DFT results

Task: estimate the r²SCAN+rVV10 result for the ThN(100) (Fm-3m)/SrAl4O7(001) (C2/c) interface (remark: this method failed a lab check: work of separation).
Answer: work of separation 1.53 J/m^2

Q: What does r²SCAN+rVV10 give for the Ni(100) (Fm-3m)/Bi2SiO5(100) (Cmc21) interface (remark: this method failed a lab check: work of separation)?
A: The work of separation is 2.02 J/m^2.

Q: What does r²SCAN+rVV10 give for the NbP(001) (I41md)/BPO4(100) (I-4) interface (remark: this method failed a lab check: work of separation)?
A: The work of separation is 0.21 J/m^2.

Q: What does r²SCAN+rVV10 give for the FeNi3(100) (Pm-3m)/GeO2(10-11) (P3121) interface (remark: this method failed a lab check: work of separation)?
A: The work of separation is 2.05 J/m^2.

Q: What does r²SCAN+rVV10 give for the PtGe2(101) (Pnnm)/La2SiO5(010) (P21/c) interface (remark: this method failed a lab check: work of separation)?
A: The work of separation is 0.78 J/m^2.

Q: What does r²SCAN+rVV10 give for TiN(001) on MoN-ended MoN(11−20) (δ-MoN structure) (remark: the work of adhesion missed its lab check)?
A: The work of separation is 3.21 J/m^2, the W_adh (upper limit 2 × metal surface energy) is 2.88 J/m^2 and the equilibrium wetting angle θ_eq is 0 deg.

Task: estimate the r²SCAN+rVV10 result for the Pd4Se(100) (P-421c)/GaAs(110) (F-43m) interface (remark: this method failed a lab check: work of separation).
Answer: work of separation 2.10 J/m^2

Task: estimate the r²SCAN+rVV10 result for R-3m LaSb5O12(10-14) on C2221 Y3TaO7(100).
Answer: work of separation 1.91 J/m^2 and dipole potential step across the interface 3.04 eV

Task: estimate the r²SCAN+rVV10 result for the Cu3VS4(100) (P-43m)/Rb2PtS2(001) (Immm) interface.
Answer: work of separation 0.90 J/m^2 and dipole potential step across the interface 3.37 eV

Q: What does r²SCAN+rVV10 give for the SiO2(001) (P41212)/TeO2(100) (P41212) interface?
A: The work of separation is 1.45 J/m^2.

Q: What does r²SCAN+rVV10 give for the GaSb(100) (F-43m)/InP(100) (F-43m) interface, fit 2?
A: The work of separation is 1.85 J/m^2 and the potential energy step across the interfacial dipole layer is -0.06 eV.

Task: estimate the r²SCAN+rVV10 result for the CoPt(101) (P4/mmm)/SiC2N4(111) (Pn-3m) interface (remark: this method failed a lab check: work of separation).
Answer: work of separation 1.06 J/m^2

Task: estimate the r²SCAN+rVV10 result for I41md TaAs(001) on Pmc21 AlInN2(010) [wurtzite (10-10)] (remark: this method failed a lab check: work of separation).
Answer: work of separation 1.37 J/m^2

Q: What does r²SCAN+rVV10 give for the Ni3Sn4(100) (C2/m)/PrB6(111) (Pm-3m) interface (remark: the work of separation and contact potential missed their lab checks)?
A: The work of separation is 1.74 J/m^2 and the V_CPD is 0.43 eV.

Task: estimate the r²SCAN+rVV10 result for Imma Zn2SnO4(001) [spinel (100)] on P42/mnm GeO2(110).
Answer: work of separation 1.24 J/m^2 and dipole potential step across the interface -1.93 eV

Task: estimate the r²SCAN+rVV10 result for the NdHg(110) (Pm-3m)/Pd2Ge(10-10) (P-62m) interface.
Answer: work of separation 2.63 J/m^2, minimum interfacial distance 2.70 angstrom and V_CPD -1.48 eV